Calculated properties

[HISS] Ba4CaAg (space group P4/mmm), (110) surface, 8.7 Å film: density of states within about 0.2 eV of the Fermi level = 1.176 states/eV per atom
[BEEF-vdW] ordered Sc₀.₈₇₅Al₀.₁₂₅N (space group No. 10), neutral scandium-site vacancy (site 3 of 5), 32-atom simulation cell (remark: doubtful: the moment doesn't fit the electron count, so bands are partly filled on this k-mesh): net spin moment of the cell = 1.436 μB, largest spin moment on one atom = 0.195 μB
[DFT (PBEsol)] In5N2AsSb2 (space group Cm), (010) surface, 8.0 Å film: ionization potential = 4.9 eV
[hybrid DFT (HSE06)] infinite-layer SrCuO₂, zinc replacing copper, substitution level 1/8 (remark: doubtful): substitution energy = -1.4 eV